Calculated properties

With PBE, we obtain for BiBr12Cs4Nb (R-3m) (constrained to the Cs4BiNbI12 lattice) a hole effective mass (harmonic mean over directions) of 3.867 m₀.

With rev-vdW-DF2, we obtain for MnNiTe2 (R3m) a magnetization M of 0.84 Bohr magnetons per atom.

Calculations on Ge2N8SiSn3 (Pm) with r²SCAN yield a minimum distance from N to its nearest neighbors of 1.729 Å and a maximum first-shell bond length around nitrogen of 2.092 Å.

Calculations on a 2D sheet of Mo2STe3 (isotropic in-plane strain of +2.4%) with HSE06@PBE yield a theoretical smallest direct gap of 1.301 eV.

Calculations on Co2IrSi6 (Immm) with PBE yield an atomic volume of 13.7 Å3/atom.

With CHGNet 0.3.0 (machine-learned potential), we obtain for Al2Si2O7 (Fd-3m) (at 6 GPa) an atomic volume of 8.2 Å3/atom.

With r²SCAN, we obtain for 2H-SiC (P63mc) (-0.75% biaxial strain in the (0001) plane) an electron band mass of 0.35 m₀. When unstrained SiC (α, wurtzite, P63mc) is measured, the electron mass is 0.6 m_e.

With Stillinger-Weber (force field), we obtain for SSeZn2 (F-43m) an atomic volume of 21.4 Å3/atom.

With PBEsol, we obtain for Cs2Ni3P2I2 (Fmm2) (at 0.5 GPa) a lattice parameter along the a axis of 6.242 Å, a b of 14.55 Å, a unit-cell parameter c of 10.88 Å, a ρ of 5.094 g/cm³, an average nearest-neighbor distance ⟨dNN⟩ of 2.582 Å and a minimum distance from Cs to its nearest neighbors of 3.580 Å.

With PBE, we obtain for CdGaInO4 (R3m) (+2.25% shear, axes [1-100] and [11-20]) an elastic strain energy of 0.849 meV atom⁻¹ and a shear stress component of 0.913 GPa.

With PBEsol+D3(BJ), we obtain for InAlSb2 (P3m1) (-1% uniaxial strain along [11-20]) (remark: doubtful: the gap is so narrow that the bands may be inverted) an electron band mass of 0.03 m₀.

With rev-vdW-DF2, we obtain for H2NiO2 (P-3m1) (started as P-3m1) an enthalpy of formation of -0.90 eV atom⁻¹. In experiments on it, the formation enthalpy is -529.7 kJ/mol (298 K).

Calculations on HgPd5 (P3m1) (biaxial ε∥ = +0.5%, (11-20) plane) with optB88-vdW (remark: doubtful) yield a density of states within about 0.4 eV of the Fermi energy of 1.213 states/eV per atom.

With r²SCAN+rVV10, we obtain for CoFe (Fd-3m) a magnetization M of 2.28 Bohr magnetons per atom. In experiments on CoFe (Pm-3m), the saturation moment per atom is 2.5 μB (0 K).

With PBEsol, we obtain for AlBN2 (R3m) (+0.5% uniaxial strain along [0001]) a lattice parameter along the a axis of 2.844 Å, a unit-cell parameter c of 14.08 Å, a ρ of 3.322 g/cm³, an average nearest-neighbor distance ⟨dNN⟩ of 1.645 Å, a minimum distance from Al to its nearest neighbors of 1.806 Å and a maximum first-shell bond length around aluminum of 1.888 Å.

With LDA, we obtain for GeCO4 (P4/nbm) a density of states within about 0.4 eV of the Fermi energy of 0.152 states/eV per atom.